Simulation summary

the cobalt nickel silicide Co3NiSi8 [Cmmm] (-1% uniaxial strain along [100]) was studied in GGA-PBE, where its atomic volume equals 12.8 Å^3/atom.